DFT results

SCAN run on Hf3S5Se, isolated sheet finished: VBM depth below vacuum = 6.57 eV
PBE run on NaAu2 [Fd-3m], Cd substituting for Na, 1 in 8 finished: density of states within about 0.4 eV of the Fermi energy = 0.259 states/eV per atom
PBE run on Bi2O2Te [I4/mmm] finished: density of states within about 0.4 eV of the Fermi energy = 0.078 states/eV per atom
LDA run on Ga3Al2As2P3 [Cm, #8] (remark: doubtful) finished: electron effective mass = 0.35 m0
PBE run on A15 Nb3Si [Pm-3n, #223] finished: cell length a = 5.110 angstrom [measured: a = 5.12 Å (A15, metastable, made by explosive compression)]
PBEsol run on Fe3NiP2 [Pmn2_1, #31], (100)-oriented surface, film 3.5 angstroms in thickness finished: mean NN distance = 2.232 angstrom, height difference between the highest and lowest nuclei in the film = 2.222 angstrom, min. internuclear distance = 2.186 angstrom
PBE run on Co2Ni3Si10 [C2/m, #12], platinum dopant on a nickel site (Pt_Ni) (site 2 of 2), site fraction 1/6 finished: substitution energy = -0.05 eV
rev-vdW-DF2 run on HfTaSe3Te [Pm, #6] finished: density of states within about 0.4 eV of the Fermi energy = 0.415 states/eV per atom